- BaSrPt (F-43m, cubic), (110) surface plane, 5.3-Å-thick slab: r2SCAN mean distance to the nearest neighbour 2.990 Å, distance between the film's outermost nuclei 3.034 Å, shortest distance between two atoms 2.976 Å